According to transition-state theory on optB88-vdW//r2SCAN+rVV10, the reaction Mo(PhEt)2 → Mo(PhEt)* + PhEt* (Mo(PhEt)2 = bis(ethylbenzene)molybdenum) at a full inhibitor layer of bis(dimethylamino)dimethylsilane (bound by SiMe2(NMe2)2 → SiC4H12N* + C2H6N*; 1.1 per nm²) on bare TiN(100) surface (1.78 nm² periodic slab, gas held at 10 Pa) (remark: not checked against measurements; a structure isn't fully relaxed; from a constrained structure, not a true saddle; the final products' energy is unknown; with estimated vibrations) has a log10 of the net rate per site in s⁻¹ at 150 °C, ignoring competing reactions of -43.9, a log10 of the net rate per site in s⁻¹ at 250 °C, ignoring competing reactions of -35.9 and a log10 of the net rate per site in s⁻¹ at 350 °C, ignoring competing reactions of -30.4.
At the transition-state theory on HSE06-D3(BJ)//r2SCAN+rVV10 level, the reaction Mo(cht)(CO)3 → Mo(cht)(CO)2* + CO (Mo(cht)(CO)3 = tricarbonyl(cycloheptatriene)molybdenum) at a full inhibitor layer of (dimethylamino)trimethylsilane (bound by SiMe3(NMe2) + H* → SiC3H9* + C2H7N; 2.7 per nm²), less one molecule per cell, on amorphous Al$_2$O$_3$ film surface with an areal OH density of 7.2/nm² (1.11 nm² periodic slab, gas held at 10 Pa) (remark: not checked against measurements; an unconfirmed saddle; one patch of a glass that a learned potential made; the slab has a lower form; with estimated vibrations) shows a log10 of the net rate per site in s⁻¹ at 150 °C, ignoring competing reactions of -11.8, a log10 of the net rate per site in s⁻¹ at 250 °C, ignoring competing reactions of -10.1 and a log10 of the net rate per site in s⁻¹ at 350 °C, ignoring competing reactions of -8.9.